CoNi₄Al₅ [No. 12], (110) surface plane, slab thickness = 7.6 Å by r2SCAN+rVV10 -> surface energy γ 2.33 J/m²